First-principles data

Task: estimate the DFT-PBE result for orthorhombic W$_2$MoSi$_6$ in C222 (-0.5% uniaxial strain along [001]).
Answer: lattice parameter along the a axis 4.619 Å, b lattice parameter 8.009 Å, lattice constant c 6.599 Å, theoretical density 8.599 g/cm³, average nearest-neighbour interatomic distance 2.563 Å and shortest Mo–neighbor distance in the first coordination shell 2.573 Å

Q: What does DFT-PBE give for orthorhombic SrCaNi$_5$Zn$_5$ in Cmm2 (-3% uniaxial strain along [100])?
A: The lattice parameter along the a axis is 5.160 Å, the b lattice parameter is 9.143 Å, the lattice constant c is 8.034 Å, the theoretical density is 6.555 g/cm³, the average nearest-neighbour interatomic distance is 2.581 Å and the shortest Zn–neighbor distance in the first coordination shell is 2.494 Å.